Simulation summary

* NbF4 (I4/mmm), temperature: 300: Boltzmann equation in r²SCAN+rVV10 (remark: without scattering by spins) mean lattice thermal conductivity in r2SCAN (with dispersion forces for layers and chains) at 300 K 4.40 W/(m K), lattice thermal conductivity in its worst direction at 300 K by the Boltzmann equation in r2SCAN 1.79 W/(m K), ratio of the best direction's lattice thermal conductivity to the worst's at 300 K by the Boltzmann equation in r2SCAN 3.17
* trigonal Mg$_2$Al$_2$S$_5$ (P$\bar{3}$m1), temperature: 300: Boltzmann equation in r²SCAN+rVV10 mean lattice thermal conductivity in r2SCAN (with dispersion forces for layers and chains) at 300 K 10.7 W/(m K), lattice thermal conductivity in its worst direction at 300 K by the Boltzmann equation in r2SCAN 1.46 W/(m K), ratio of the best direction's lattice thermal conductivity to the worst's at 300 K by the Boltzmann equation in r2SCAN 10.53, mean width of the phonons, as a share of their frequency, at 300 K by the Boltzmann equation in r2SCAN 1.30 %, share of the lattice thermal conductivity that is tunnelling between modes at 300 K by the Boltzmann equation in r2SCAN 2.00 %